DFT results

Compound & Space group & Functional & Remark & Alloy formation enthalpy from the C2/m parent compounds Cs$_2$SiS$_3$ and Cs$_2$GeS$_3$ [meV per atom] \\
\hline
monoclinic Cs$_4$SiGeS$_6$ & Cm, no. 8 & HSE06 hybrid DFT & doubtful: it includes the strain energy of another functional's geometry & 0.584 \\